First-principles data

We ran DFT-r2SCAN on the (110) surface plane of Zr-Pt-Cu compound Zr4PtCu [#123] (7.0 Å thick layer) and found that its E_vac − EF is 3.75 eV.
When the (110) surface plane of Ru-Pt-Pd compound RuPt4Pd [#123] (7.7 Å thick layer) is calculated with DFT-HSE06, the E_vac − EF is 5.49 eV.
We ran DFT-PBEsol on the (110) surface plane of Al2SiTe [#122] (6.3 Å thick layer) (remark: doubtful) and found that its E_vac − EF is 5.03 eV.
We ran DFT-HSE06 on a (010) film of Ga (approximately 12 Å thick) and found that its E_vac − EF is 4.38 eV.
When the (101) surface plane of Ba-Mg compound BaMg [#123] (12.1 Å thick layer) is calculated with DFT-PBEsol, the E_vac − EF is 2.53 eV.
We ran DFT-r2SCAN on the (110) surface plane of W-Pt compound WPt4 [#87] (4.4 Å thick layer) and found that its E_vac − EF is 5.35 eV.
When the (001) surface of Zr2ZnN [Cmcm] (8.8 Å film) is calculated with DFT-r2SCAN, the E_vac − EF is 3.47 eV.
We ran DFT (LDA) on the (10-10) surface plane of copper indium antimonide CuIn6Sb2 [#189] (13.6 Å thick layer) and found that its E_vac − EF is 4.17 eV.
When the (010) surface plane of Ti-Ta-Mn compound Ti4TaMn [#12] (8.9 Å thick layer) is calculated with optPBE-vdW, the E_vac − EF is 4.44 eV.
We ran DFT-PBEsol on the (10-10) surface plane of Mg-Pt-Ga compound Mg6PtGa2 [#189] (20.1 Å thick layer) and found that its E_vac − EF is 3.93 eV.
We ran DFT-HSE06 on a (100) film of La-Ir-Al compound LaIrAl3 (~9 Å thick, outermost Al replaced by Ge) and found that its E_vac − EF is 4.03 eV.
When the (111) surface plane of Pd-In compound PdIn2 [#225] (7.3 Å thick layer) is calculated with DFT-HSE06 (remark: doubtful), the E_vac − EF is 4.10 eV.